Bi₂CoO₆ (P3̄1m) was studied in r2SCAN+U, where its calculated band gap equals 0.14 eV.
TaNbReB (Amm2) was studied in r2SCAN, where its crystallographic density Dx equals 14.15 g/cc, its energy above the convex hull of competing phases equals 49 meV per atom, its cohesive energy equals 7.66 eV/atom and its Fermi-level density of states equals 0.25 per eV per atom.
Within r2SCAN, PdCdH (P4/mmm) is found to have a total magnetic moment per atom of 0.00 μB per atom.
Within r2SCAN, Ni₂GeO₄ (Fd3̄m) is found to have an atomic volume of 9.9 Å³/atom.
Within PBE, Sb2O2(SO4) (P21212) is found to have an atomic volume of 20.6 Å³/atom.
Within r2SCAN+D3, Mg(ClO4)2·2H2O (C2/m) is found to have a crystallographic density Dx of 2.32 g/cc and an energy above the convex hull of competing phases of 49 meV per atom.
Within r2SCAN+U, BaMo₂O₄ (P2/c) is found to have a total magnetic moment per atom of 0.00 μB per atom.
HgCoO₂ (Fdd2) was studied in r2SCAN+U, where its maximum magnetic moment on an individual atom equals 2.47 μB, its μ_0M_s equals 0.00 T and its ferromagnetic stabilization energy relative to the lowest competing magnetic order equals -34 meV per magnetic atom.
GaB₄O₆N (P6₃mc) was studied in r2SCAN, where its atomic volume equals 7.8 Å³/atom.
LiBa₂AgAs₂ (P6̄m2) was studied in DD-RSH-CAM with spin-orbit coupling, where its calculated lowest direct band-to-band transition energy minus band gap in DD-RSH-CAM equals 0.16 eV.
Cr₂VF₆ (P2₁/c) was studied in r2SCAN+U, where its ΔEf equals -2.76 eV/atom.
Within r2SCAN+U+rVV10, CdI2-type MnI₂ is found to have a spin polarisation of the current along its most favourable direction of 0.0 %, a largest altermagnetic band splitting of 0.00 eV and an avg. altermagnetic splitting ΔE_avg of 0.000 eV.
Yb₄As₂O (I4/mmm) was studied in r2SCAN, where its crystallographic density Dx equals 9.28 g/cc, its energy above the convex hull of competing phases equals 21 meV per atom, its cohesive energy equals 4.28 eV/atom and its Fermi-level density of states equals 0.14 per eV per atom.
MoRuP (P6̄2m) was studied in r2SCAN, where its incompressibility equals 273 GPa.
Within r2SCAN+U, pyrochlore Y₂V₂O₇ is found to have a ΔEf of -3.21 eV/atom.
Sn2IF3 (Cmcm) was studied in r2SCAN+rVV10, where its crystallographic density Dx equals 5.30 g/cc, its energy above the convex hull of competing phases equals -6 meV per atom and its cohesive energy equals 3.82 eV/atom.